formula  symmetry  system  functional  remark  result  experiment
In$_5$S$_8$  I-4m2, #119  -  optB88-vdW  -  electronic density of states near the Fermi level (within about 0.4 eV) 0.710 states/eV per atom  -
Ni$_3$Fe$_4$Cu  Cmmm, #65  -  EAM (force field)  -  bulk modulus B$_0$ 133 GPa  -
In$_4$Ga$_2$SbP$_5$  C2, #5  -  r²SCAN  -  mass per unit volume 4.808 g/cm^3; average nearest-neighbour interatomic distance 2.499 Å; lattice parameter a 8.264 Å; b-axis lattice constant 35.32 Å; unit cell dimension c 5.851 Å; conventional unit-cell parameter β 134.9 deg  -
In$_2$NP  P3m1, #156  neutral V$_{\mathrm{In}}$ defect (site 4 of 6), 36-atom cell, from the pure elements  r2SCAN+D3(BJ)  -  E$_{form}$ 4.7 eV  -
TiV5  C2/m  (110) surface, 7.3 Å film  r²SCAN  -  electronic density of states near the Fermi level (within about 0.2 eV) 1.143 states/eV per atom  -
ZrS2  -  sheet  r2SCAN+rVV10  -  E$_{vac}$ − E$_{VBM}$ 6.8 eV  -
arsenious oxide  C2, #5  sheet, 2 layers  rVV10  -  m$_h$* (harmonic average over directions) 1.325 m_0  -
Hf$_4$Ni$_4$Si$_5$Ge$_3$  Cm, #8  -  PET-OMat-S (machine-learned potential)  -  polycrystalline transverse sound velocity 2.193 km s⁻¹; θ$_D$^el 298.0 K  -
In$_4$PAs$_3$  Cm, #8  (010) slab, 10.7 Å film  LDA  -  E$_{vac}$ − E$_{VBM}$ 5.0 eV  -
Sr$_2$NbO$_4$  I4/mmm, #139  (100) slab, 6.0 Å film  r²SCAN  -  work function 2.2 eV  -
ZrRuAl  P-62m, #189  -  r2SCAN+SOC  -  electronic density of states near the Fermi level (within about 0.2 eV) 0.708 states/eV per atom  -
Pb$_4$SSe$_2$Te  P4/mmm, #123  (110) slab, 6.2 Å film  HSE  -  electron affinity 3.0 eV  -
Ga$_2$PSb  I-42d, #122  Ge$_{\mathrm{P}}$ defect, 1 in 10  r2SCAN+SOC  doubtful: it includes the strain energy of another functional's geometry  substitution energy E$_{sub}$ 1.3 eV  -
NbRuCo  P63/mmc  -  GGA-PBEsol  -  ΔE$_f$ -0.2 eV/atom  -
Hf5Ge3N  P63/mcm  neutral C interstitial, 36-atom cell, from the pure elements  SevenNet-l3i5 (machine-learned potential)  -  E$_{form}$ 1.4 eV  -
Hf$_3$SnO$_8$  C2/m, #12  neutral V$_{\mathrm{O}}$ defect (site 2 of 3), 36-atom cell  HSE  -  average displacement of first-nearest-neighbor atoms away from the defect site 0.025 Å; maximum atomic displacement in the host lattice 0.428 Å  -
YNiAs  Cmcm, #63  -  r²SCAN  -  electronic density of states near the Fermi level (within about 0.4 eV) 0.415 states/eV per atom  -
Ru$_2$Ni$_2$Cu  I4/mmm, #139  (110) slab, 5.5 Å film  HSE  -  work function 4.6 eV  -
MgSc$_2$O  R3m, #160  (11-20) slab, 8.0 Å film  GGA-PBEsol  -  electronic density of states near the Fermi level (within about 0.2 eV) 0.967 states/eV per atom  -
Ga$_6$AlBAs$_8$  Pm, #6  neutral B$_{\mathrm{As}}$ defect (site 7 of 8), 32-atom cell, from the pure elements  HSE  doubtful: it includes the strain energy of another functional's geometry  E$_{form}$ 3.4 eV  -
RhIrAl$_4$  P4/mmm, #123  Ni$_{\mathrm{Rh}}$ defect, 1 in 4  r²SCAN  -  electronic density of states near the Fermi level (within about 0.4 eV) 0.314 states/eV per atom  -
fluorite-type PtSn$_2$  -  Mg$_{\mathrm{Sn}}$ defect, 1 in 16  r²SCAN  -  lattice parameter a 6.446 Å; mean distance between the dopant and its 4 nearest neighbours 2.801 Å; ΔV/V (per-atom volumes) -1.711 %  -
Sc$_5$RhAu$_4$  P4/mmm, #123  (110) slab, 4.7 Å film  HSE12s  -  computed bandgap energy 0.0 eV  -
VPt$_4$  I4/m, #87  (101) slab, 9.8 Å film  WC  -  work function 5.1 eV  -
wurtzite aluminium nitride  P6$_3$mc, #186  Sb$_{\mathrm{Al}}$ defect, 1 in 36  HSE  -  computed largest E$_g$ near the Fermi energy 3.138 eV; computed HOMO-LUMO gap 3.138 eV  undoped AlN (wurtzite, P63mc): band gap = 6.2 eV (298 K)
CdGa4Bi4S  Cm  neutral Bi vacancy (site 4 of 4), 30-atom cell  SOGGA  -  computed HOMO-LUMO gap 0.000 eV  -
CaMgIn  Pnma  (001) surface, 13.1 Å film  r²SCAN  -  E$_{surf}$ 0.8 J m-2  -
W$_2$IrRhNi$_8$  P-4m2, #115  -  GGA-PBEsol  -  V/N 12 A^3/atom  -
InS  Pnnm  Pb substituting for In, 1 in 16  r2SCAN+rVV10  doubtful  substitution energy E$_{sub}$ 1.0 eV  -
Ti$_2$Zn$_5$Sn  Pbam, #55  Mo$_{\mathrm{Ti}}$ defect, 1 in 8  N12  doubtful: it includes the strain energy of another functional's geometry  substitution energy E$_{sub}$ 0.9 eV  -
Mg3TiRh4  R-3m  -  GGA-PBEsol  -  ΔE$_f$ -0.6 eV/atom  -
elpasolite Rb$_2$NaTiF$_6$  -  S$_{\mathrm{F}}$ defect, 1 in 24  PBEsol+DMFT  -  max. long-lived d moment (PM state) 0.976 Bohr magnetons; max. d-shell μ$_{inst}$ 1.218 Bohr magnetons  -